First-principles data

Task: estimate the r2SCAN result for GaInZr4N2 (P-6m2).
Answer: shear modulus μ 94.3 GPa, Young's modulus E 234 GPa, Poisson's ratio σ 0.24, ρ 7.14 g cm⁻³, bulk modulus (K) 150 GPa and universal elastic anisotropy index 0.03

Task: estimate the r2SCAN result for Ga3NiSr (I4mm).
Answer: shear modulus μ 37.1 GPa, Young's modulus E 94.9 GPa, Poisson's ratio σ 0.28, ρ 6.17 g cm⁻³, bulk modulus (K) 71.2 GPa and universal elastic anisotropy index 0.39

Task: estimate the r2SCAN+rVV10 result for CaBr2·6H2O (P321).
Answer: shear modulus μ 11.6 GPa, Young's modulus E 30.4 GPa, Poisson's ratio σ 0.30, ρ 2.33 g cm⁻³, bulk modulus (K) 25.3 GPa and universal elastic anisotropy index 0.33
Measurements on it find a density of 2.29 g/cm³ (298 K).

Q: What does r2SCAN+U give for Cu3Mn2F12·12H2O (P-1)?
A: The shear modulus μ is 16.1 GPa, the Young's modulus E is 42.1 GPa, the Poisson's ratio σ is 0.31, the ρ is 2.73 g cm⁻³, the bulk modulus (K) is 34.8 GPa and the universal elastic anisotropy index is 0.62.

Q: What does r2SCAN give for MoNb4Ta4 (I4/mmm)?
A: The shear modulus μ is 49.7 GPa, the Young's modulus E is 138 GPa, the Poisson's ratio σ is 0.38, the ρ is 12.4 g cm⁻³, the bulk modulus (K) is 197 GPa and the universal elastic anisotropy index is 0.77.

Task: estimate the r2SCAN result for Zn3AgRh2 (Cmmm).
Answer: shear modulus μ 71.4 GPa, Young's modulus E 187 GPa, Poisson's ratio σ 0.31, ρ 10.2 g cm⁻³, bulk modulus (K) 163 GPa and universal elastic anisotropy index 0.57

Task: estimate the r2SCAN result for Sc5Mg4Al (P4/mmm).
Answer: shear modulus μ 32.5 GPa, Young's modulus E 81.7 GPa, Poisson's ratio σ 0.26, ρ 2.59 g cm⁻³, bulk modulus (K) 56.3 GPa and universal elastic anisotropy index 5.1

Task: estimate the r2SCAN result for GaNi2Sc3 (P4/mmm).
Answer: shear modulus μ 47.0 GPa, Young's modulus E 123 GPa, Poisson's ratio σ 0.30, ρ 5.36 g cm⁻³, bulk modulus (K) 104 GPa and universal elastic anisotropy index 0.46